Simulation summary

1. Ag1 Pt2 Ta1 (No. 123): HSE06 calculated band gap 0.00 eV
2. BaPtGa (P-6m2): HSE06 calculated band gap 0.00 eV